{"compound": "Na4V2O7", "space_group": "C2/m", "method": "r2SCAN meta-GGA", "minimum V–O interatomic distance [Å]": 1.68, "minimum Na–O interatomic distance [Å]": 2.21}